DFT results

Cs₂H₂SSe (P1̄, triclinic)
functional: AM05
remark: doubtful
hole effective mass m_h* harmonically averaged over directions: 1.123 m_0

BeMgSi₂As₃P (P1, triclinic)
functional: optB86b-vdW
hole effective mass m_h* harmonically averaged over directions: 0.294 m_0

CuAgAu2In2Al2Te8 (C2)
functional: r2SCAN meta-GGA
remark: doubtful: the gap is so narrow that the bands may be inverted
hole effective mass m_h* harmonically averaged over directions: 0.130 m_0

WSSe (Pm, monoclinic), freestanding sheet, 2 layers thick
functional: DFT-LDA
hole effective mass m_h* harmonically averaged over directions: 1.132 m_0